Task: estimate the GGA-PBE result for the (1 1 0) cubic BN surface (F-43m) (11.5-Å-thick slab).
Answer: surface energy 2.78 J/m2

Task: estimate the r2SCAN meta-GGA result for a neutral Ge interstitial (Ge_i) in cubic Ge3N4 (I-43d) (28-site supercell, μ_N at the N-rich limit) (remark: doubtful: it includes the strain energy of another functional's geometry).
Answer: formation energy 7.93 eV

Q: What does GGA-PBE give for the (0 0 1) orthorhombic PtW surface (Pmma) (15.0-Å-thick slab)?
A: The work function is 5.14 eV.

Q: What does LDA+U give for Cl substituting for O (site 3 of 3) in CrO3 (Ama2) (1 in 24)?
A: The calculated widest gap near the Fermi level is 1.323 eV and the calculated gap between filled and empty levels is 0.065 eV.
As measured, undoped CrO3 (Ama2) has an optical gap of 2.0 eV.

Task: estimate the GGA-PBEsol result for the (1 0 0) monoclinic Ni7RuSi4 surface (C2/m) (10.1-Å-thick slab).
Answer: density of states within about 0.2 eV of the Fermi level 0.614 states/eV per atom

Q: What does PBE+D3(BJ) give for trigonal ordered In0.25Ga0.75Se (P3m1)?
A: The lattice constant a is 3.833 Å and the lattice constant c is 16.19 Å.

Q: What does rSCAN give for neutral S on the Te site (S_Te) in monoclinic Mg4SSe2Te (Cm) (32-atom supercell, referenced to the pure elements) (remark: doubtful: it includes the strain energy of another functional's geometry)?
A: The formation energy is -1.19 eV.

Task: estimate the r2SCAN meta-GGA result for the (0 1 0) orthorhombic Cd3SeTe2 surface (Imm2) (13.5-Å-thick slab).
Answer: mean distance to the nearest neighbour 2.705 Å, distance between the film's outermost nuclei 11.79 Å and shortest distance between two atoms 2.617 Å

Q: What does DFT-LDA give for a Se dopant on a P site (Se_P) in trigonal AsIn3P2 (P-3m1) (site fraction 1/8) (remark: doubtful: it includes the strain energy of another functional's geometry)?
A: The substitution energy is -1.09 eV.

Q: What does GGA-PBEsol give for a Se dopant on a N site (Se_N) (site 4 of 8) in monoclinic GeN4Si2 (Pm) (site fraction 1/16)?
A: The lattice constant a is 8.067 Å, the lattice constant b is 3.018 Å, the lattice constant c is 7.883 Å, the mean distance from the doped site to its 3 nearest neighbours is 2.282 Å and the change in volume per atom is 5.035 %.

Q: What does GGA-PBEsol give for a neutral P monovacancy (V_P) in trigonal As2Ga3P (P3m1) (24-atom supercell, referenced to the pure elements) (remark: doubtful)?
A: The formation energy is 2.99 eV.

Q: What does r2SCAN meta-GGA give for monoclinic B5Mo9P (C2/m) (large pair separation)?
A: The shortest distance between the two P atoms is 3.799 Å.